DFT results

Mg2CdSe3 (Cc); r²SCAN+rVV10; energy offset between the first and second valence bands 0.00 eV
Ba2InSi (Amm2, no. 38); DFT (r2SCAN); worst-axis resistivity scaling figure of merit ρ0 × λ 155 ×10⁻¹⁶ Ω m²; spin polarization P of the electric current 4 %
YRh2Al9 (I41/amd, no. 141); DFT (r2SCAN); intensity reflection coefficient at 450 nm 59 %; intensity reflection coefficient at 550 nm 62 %; intensity reflection coefficient at 633 nm 61 %; intensity reflection coefficient at 650 nm 61 %
SrRu2GeAs (I4mm, no. 107); DFT (r2SCAN); theoretical bandgap 0.00 eV